Computed values

[HSE06-D3(BJ)//r²SCAN+rVV10] α-cristobalite SiO2(101) surface with 4.9 single silanol groups/nm², reaction O-ZnCl* + H2O → O-Zn(OH)* + HCl (co-reactant's ligand exchange; following O-H* + ZnCl2 → O-ZnCl* + HCl; the grafted Zn is bonded to one O and one OH of the surface), cell area 1.63 nm² (remark: not checked against measurements): E(pre-reaction complex) − E(surface) − E(gas-phase reactant) = -0.98 eV, E_rxn (non-interacting reactants to non-interacting products) = 0.94 eV, overall reaction energy at the most favourable site found (isolated reactants → isolated products) = 0.80 eV, ΔE (separated reactants → adsorbed products, before desorption) = 0.49 eV, energy change on desorption of the product molecule (adsorbed → gas) = 0.45 eV